First-principles data

At the GGA-PBEsol level, AgCl$_{4}$F$_{2}$FrSn in C2, monoclinic shows a polycrystalline transverse sound velocity of 1.011 km/s and a Debye temperature from elastic constants of 109.2 K. At the PET-OMat-S (machine-learned potential) level, the cobalt palladium selenide CoPd$_{2}$Se$_{4}$ in C2/m, monoclinic shows a polycrystalline transverse sound velocity of 1.875 km/s and a Debye temperature from elastic constants of 238.5 K. According to PET-MAD-S 1.6 (machine-learned potential), the beryllium zinc cadmium telluride BeZnCd$_{4}$Te$_{6}$ in Cm, monoclinic has a polycrystalline transverse sound velocity of 1.744 km/s and a Debye temperature from elastic constants of 184.2 K. According to MACE-MPA-0 (machine-learned potential), the hafnium zirconium zinc oxide Hf$_{3}$Zr$_{3}$Zn$_{2}$O$_{2}$ in Cm, monoclinic has a polycrystalline transverse sound velocity of 2.599 km/s and a Debye temperature from elastic constants of 338.8 K. At the MACE-MPA-0 (machine-learned potential) level, intermetallic MgYScPd$_{3}$ in I4/mmm, tetragonal shows a polycrystalline transverse sound velocity of 2.017 km/s and a Debye temperature from elastic constants of 254.0 K. At the MACE-MPA-0 (machine-learned potential) level, Bi$_{4}$I$_{2}$O$_{8}$ScYb in I4/mmm, tetragonal shows a polycrystalline transverse sound velocity of 1.881 km/s and a Debye temperature from elastic constants of 236.7 K. According to r²SCAN, intermetallic NbV$_{5}$IrAu in Pmm2, orthorhombic has a polycrystalline transverse sound velocity of 3.087 km/s and a Debye temperature from elastic constants of 421.9 K. According to PET-OMat-S (machine-learned potential), Y6Zn3SiGe2 in C2/m has a polycrystalline transverse sound velocity of 2.239 km/s and a Debye temperature from elastic constants of 264.9 K. At the MACE-MPA-0+D3(BJ) (machine-learned potential) level, Ge$_{2}$S$_{3}$SiSnTe$_{5}$ in P1, triclinic shows a polycrystalline transverse sound velocity of 1.584 km/s and a Debye temperature from elastic constants of 171.0 K. According to SevenNet-0 (machine-learned potential), ZrNb2Co4Ge4 in Immm has a polycrystalline transverse sound velocity of 2.270 km/s and a Debye temperature from elastic constants of 312.9 K. According to GGA-PBEsol, Ag$_{2}$MnS$_{4}$Si in I-42m, tetragonal has a polycrystalline transverse sound velocity of 2.021 km/s and a Debye temperature from elastic constants of 248.3 K. According to GFN1-xTB (tight binding), C$_{5}$Si$_{2}$Sn in I-4, tetragonal has a polycrystalline transverse sound velocity of 5.531 km/s and a Debye temperature from elastic constants of 847.1 K.